formula; symmetry; case; method; remark; result; observed
yttrium sesquibromide (Y2Br3); C2/m; -; r²SCAN+rVV10; -; "density ρ 4.70 g/cm^3; E_coh 4.39 eV per atom"; -
BeNaP; P63/mmc; -; LAK; -; E_form -0.58 eV per atom; -
Ba2CrRuO6; R-3m; transition: Curie; r²SCAN linear response, mean field; -; Curie temperature TC in the mean-field approximation (linear-response method) 922 K; -
barium thiosilicate (Ba2SiS4); Pnma; -; PBE0; -; Eg (PBE0) 4.79 eV; -
Ru2NbTiAs2; P-4m2; -; GGA-PBEsol; -; magnetization M 0.00 μB per atom; -
ThNaCsF6; Cc; -; r²SCAN; -; magnetization M 0.00 μB per atom; -
Ba3PdPt5; P-3m1; -; r²SCAN; -; E_form -0.83 eV per atom; -
NiCo2B; Pnma; -; r²SCAN; -; V/N 9.3 Å3/atom; -
Rb4F7; I23; -; r²SCAN; -; calculated energy band gap 1.92 eV; -
Rh2Ga2Ge; P-4c2; -; GGA-PBE; -; V/N 15.8 Å3/atom; -
potassium hexafluoroplatinate(IV) (K2PtF6); P-3m1; -; r²SCAN+rVV10; -; K0 39 GPa; -
Cu2TlLiO4; P42/mmc; -; r²SCAN; -; "largest atomic magnetic moment 0.52 μB; magnetization 0.00 T; Fermi-level spin polarization magnitude 0.0 %; min(E_non-FM) − EFM -17 meV per magnetic atom"; -
BiMn2Sr2As3; Imm2; -; r²SCAN+rVV10; -; E_form -0.90 eV per atom; -
ordered Cs0.5K0.5SrCl3; R3; -; r²SCAN+rVV10; -; magnetization M 0.00 μB per atom; -
PbTlXeF3; P4/nmm; -; r²SCAN+rVV10; -; magnetization M 0.00 μB per atom; -
Cs2LiIrC6N6; Fm-3m; -; r²SCAN+rVV10; -; "shear modulus G 6 GPa; Young's modulus 17 GPa"; -
SiPN3; Cc; -; HSE; -; calculated Eg^dir 5.89 eV; -
pyrite-type SnO2; Pa-3; -; DD-r²SCANH with spin-orbit coupling; -; calculated energy band gap 3.48 eV; SnO2 (rutile, P42/mnm): band gap 3.6 eV (single crystal)
V4C2N; Pnma; -; r²SCAN; -; V/N 9.8 Å3/atom; -
ZnPd6Si2; P-62m; -; r²SCAN; -; E_form -0.55 eV per atom; -
Ta3YN4; P63/mmc; -; r²SCAN; -; magnetization M 0.00 μB per atom; -
silica (SiO2); I222; -; GGA-PBE; -; E_form -2.69 eV per atom; SiO2 (alpha quartz, P3121): formation enthalpy -910.94 kJ/mol
Hf2Mn4Si3; Amm2; -; r²SCAN; the magnetic order is undecided; "largest atomic magnetic moment 3.39 μB; magnetization 0.96 T; Fermi-level spin polarization magnitude 49 %; min(E_non-FM) − EFM 0.7 meV per magnetic atom"; -
ZnMn2Se4; Fd-3m; transition: Curie; PBE linear response, Monte Carlo; -; TC (linear response) 267 K; -